Simulation summary

compound; case; theory; remark; surface functionalization energy per O replaced by NH (from the bare film, reactant NH3, byproduct H2O, negative if downhill) [eV]
slab model of the orthorhombic Pca21 ZrO2 (011) surface (free-standing, 8 cation layers); polar along c, each face carrying 3 NH in place of 3 O per 38 Å²; HSE06 on r²SCAN+rVV10 geometries; "not checked against measurements; includes the effect of the field from its faces' net charge; it may have no barrier to the lower form; rough, as the bare film leaves this phase; only metastable"; 1.265